First-principles data

According to GGA-PBEsol, trigonal Zn3SSeTe (#156) has a density of states within about 0.2 eV of the Fermi level of 0.225 states/eV per atom.
According to rev-vdW-DF2, monoclinic Pb3Si5 (#8) has a density of states within about 0.2 eV of the Fermi level of 0.335 states/eV per atom.
At the DFT-LDA level, orthorhombic Co2PdPt (#47) shows a density of states within about 0.2 eV of the Fermi level of 1.280 states/eV per atom, a mean Fermi velocity of 2.884 10⁵ m/s, a spin polarisation near the Fermi level of -70.58 % and a largest spin moment on one atom of 1.882 μB.
At the r2SCAN meta-GGA level, LiZn (Pm-3m) shows a density of states within about 0.2 eV of the Fermi level of 0.291 states/eV per atom, a mean Fermi velocity of 11.73 10⁵ m/s and an energy relative to the Fd-3m structure of 88.15 meV/atom.
At the WC level, orthorhombic NiSb2 (#58) shows a density of states within about 0.2 eV of the Fermi level of 0.413 states/eV per atom.
At the optB88-vdW level, hexagonal ordered Ta0.5Nb0.5N (#187) (uniaxial [0001] strain of +2%, laterally clamped) shows a density of states within about 0.2 eV of the Fermi level of 0.054 states/eV per atom, an energy relative to the unstrained cell of 10.10 meV/atom and a uniaxial stress, positive in tension of 14.86 GPa.
At the GGA-PBE level, β-tin Si (+3% uniaxial deformation along [110]) shows a density of states within about 0.2 eV of the Fermi level of 0.356 states/eV per atom, a mean Fermi velocity of 12.80 10⁵ m/s and a uniaxial stress, positive in tension of 5.135 GPa.
According to WC, cubic VO (#221) has a density of states within about 0.2 eV of the Fermi level of 0.592 states/eV per atom.